With r2SCAN+D3(BJ), we obtain for the Nb_Mo (q = 0) defect in hexagonal NbMoS₂Se₂ in P6̄m2, #187 (supercell of 24 atoms) an average nearest-neighbor outward relaxation at the defect site of 0.032 Å and a largest host-atom relaxation distance of 0.063 Å. With GGA-PBEsol, we obtain for the Br_Se defect in a sheet of TaWS₃Se (doped with 16.7% bromine) (remark: doubtful) a vacuum work function of 5.4 eV. Calculations on rhombohedral YAlO₃(112̄0) in R3̄c, #167 (t_film = 5.3 Å) with DFT-LDA yield a calculated energy gap of 3.8 eV. Calculations on rhombohedral ordered PbS₀.₅Se₀.₅(112̄0) in R3̄m, #166 (t_film = 8.5 Å) with GGA-PBEsol yield an electron affinity χ of 3.5 eV. With PET-MAD-S 1.6 (machine-learned potential), we obtain for eta-Hf₃N₂(112̄0) in R3̄m, #166 (t_film = 9.7 Å) a surface formation energy of 2.6 J/m2. With PET-MAD-S 1.6 (machine-learned potential), we obtain for monoclinic GeSi₄C in Cm, #8 a lowest optical-branch frequency at the BZ center (negative for an imaginary mode) of 137.9 1/cm. Calculations on orthorhombic ZrTaMo in Cmmm, #65 with RPBE yield a DOS within ~0.2 eV of EF of 1.156 states/eV per atom. With GGA-PBE, we obtain for hexagonal Ca₄As₂Se in P6̄m2, #187 (remark: doubtful) a mean electronic dielectric constant ε∞ of 7.069. In the lab, MoTe2 (P63/mmc) shows an optical gap of 1.1 eV (monolayer, direct). With DFT-LDA, we obtain for a sheet of 2H-MoTe2 in P63/mmc (1 layer) a calculated energy gap of 1.2 eV. Calculations on trigonal Cu₂HfP₂(101̄1) in P3̄m1, #164 (t_film = 8.6 Å) with SevenNet-l3i5 (machine-learned potential) yield a surface formation energy of 1.3 J/m2. Calculations on an atomically thin sheet of orthorhombic MnCrAl₂O₄Cl₄ in Fmm2, #42 (number of layers: 2) with vdW-DF-cx (remark: doubtful) yield a VBM depth below vacuum of 6.1 eV. With DFT-LDA, we obtain for a sheet of ZrSeS2 in Pm (1 layer) (remark: doubtful) an electron affinity χ of 5.1 eV. With GGA-PBE, we obtain for the (0001) surface of ilmenite NiTiO3 in R-3 (4.5 Å film) (remark: not the ground state) an electron affinity χ of 2.0 eV. With GGA-PBE, we obtain for Li2VAlO4 in Pmmn a net magnetization of 0.2 Bohr magnetons per atom. With vdW-DF-C09, we obtain for the (010) surface of Li4AlTaO6 in Amm2 (5.2 Å film) a calculated energy gap of 3.1 eV. With GGA-PBEsol, we obtain for rhombohedral ordered AlP₀.₈As₀.₂ in R3m, #160 a calculated largest energy gap near the Fermi level of 1.202 eV and a calculated HOMO-LUMO gap of 1.202 eV. With GGA-PBE, we obtain for tetragonal ordered Mg₀.₇₅Zn₀.₂₅O in P4/mmm, #123 (ε_biaxial = +1.6%, strain plane (001)) a lattice parameter a of 4.341 Å and a lattice constant c of 4.225 Å. With GGA-PBE, we obtain for the Ag_Cu defect in tetragonal RbCuHfN₂ in P4̄m2, #115 (1-in-6 replacement) a lattice parameter a of 3.803 Å, a lattice constant c of 6.627 Å, an average distance from the impurity site to the 4 nearest atoms of 2.266 Å and a relative variation of the volume per atom of 1.775 %. In experiments on Bi2Te3 (R-3m), the electron affinity is 5.2 eV. Calculations on an atomically thin sheet of rhombohedral Bi₂Te₃ in R3̄m, #166 (layer number N = 1) with DFT-LDA yield an electron affinity χ of 4.5 eV. Calculations on the B_C defect in hexagonal Si₂GeC in P6₃mc, #186 (1-in-8 replacement) with PET-MAD-S 1.6 (machine-learned potential) yield a substitutional energy of -1.0 eV. With GGA-PBE, we obtain for the (11-20) surface of ZrMoN2 in P-6m2 (5.5 Å film) a calculated energy gap of 0.0 eV. Calculations on the Sr_Ba defect in cubic BaF₂ in Fm3̄m, #225 (1-in-8 replacement) with r²SCAN yield a substitutional energy of 0.0 eV. With r²SCAN, we obtain for the Pt_Ge (q = 0) defect in rhombohedral TiPtGe in R3m, #160 (-0.5% biaxial (111) strain, 24-atom supercell, elemental reference states) an E_f of 2.3 eV. Calculations on tetragonal BaO₂(001) in I4/mmm, #139 (t_film = 10.1 Å) with LAK yield a VBM depth below vacuum of 4.7 eV. Calculations on a (112̄0) thin film of ordered Ba₀.₅Sr₀.₅O (around 8 Å thick, {110} surface in the parent cubic setting, substitutional Pb on the outermost Ba sites) with GGA-PBEsol yield an electron affinity χ of 1.4 eV. Calculations on the (110) surface of AgInTe2 in I-42d (9.1 Å film) with WC yield a VBM depth below vacuum of 5.2 eV. With rSCAN, we obtain for PbFCl-type PrOCl(100) (t_film = 4.0 Å) a maximum local spin moment of 1.861 μB. With rev-vdW-DF2, we obtain for the Ge_Sb (q = 0) defect (next to 3 Sb and 3 Te) in rhombohedral GeSb₂Se₂Te₂ in R3m, #160 (supercell size: 28 atoms, reference: pure elements) an E_f of 0.1 eV. With GGA-PBE, we obtain for Ni2CuSn in Ama2 a formation energy per atom of -0.1 eV/atom. With GGA-PBE, we obtain for BaCuP in P63/mmc (remark: doubtful: it includes the strain energy of another functional's geometry) a formation energy per atom of -0.8 eV/atom. With PBE+D3(BJ), we obtain for chalcopyrite CuAlTe₂(110) (t_film = 8.5 Å) an electron affinity χ of 4.1 eV. With PET-MAD-S 1.6+D3(BJ) (machine-learned potential), we obtain for an atomically thin sheet of hexagonal GaSe in P6̄m2, #187 (number of layers: 4) an energy of cleavage of 0.3 J/m2.